| Crystal | Space group | Case | Theory | Remark | Result |
|---|---|---|---|---|---|
| scission of the Si-N bond of Si(NHSiH₃)(NH₂)₂-NH₂ (a Si3N4 model cluster) by H₂F₃⁻ in aqueous solution | - | 3 further explicit waters, etchant at 1 mol/L, associative path | ωB97M-V/SMD//B3LYP-D4 | this method missed its lab check | G(reactant complex) − G(separated reactants) at 25 °C -8.0 kJ mol⁻¹; free energy of the Si–F bond-forming transition state TS1 relative to the isolated reactants at 25 °C 11.2 kJ mol⁻¹; free-energy difference at 25 °C (first intermediate, an adduct, minus separated reactants) -47.8 kJ mol⁻¹; second-intermediate free energy referenced to the free reactants (adduct, 25 °C) -49.8 kJ mol⁻¹; ΔG‡ of the second TS (Si–N scission with H transfer, 25 °C) measured from the separated reactants -26.6 kJ mol⁻¹; G_rel of the product complex (25 °C, reference: infinitely separated reactants) -109.1 kJ mol⁻¹ |
| β-Si3N4 | P63/m | P on Si's site next to Ti on Si's site, charge 0, spin 1/2, about C1 symmetry, nucleus: Ti with 4 N at 1.91 to 1.98 Å, part of the defect and with the most spin | hybrid DFT (HSE06) | transition-metal guests' couplings missed their lab check; the orbital term is left out, and may be large | ⁴⁷Ti anisotropic hyperfine coupling b (A∥ = a + 2b) -14.1 MHz |